C dangling bond (backed by three Si, a C adatom over a second-layer C) with added H near the interface of SiO2 on the polar faces of 4H-SiC, 0.4 Å into a-SiO₂ from interface 1, SiO₂/4H-SiC(0001) (Si face); HSE (remark: one site in one model; a lower structure may be missing; the defect moves or rebonds away from this site; this method missed its lab check); (+2/0) charge transition level above the VBM of 4H-SiC 0.52 eV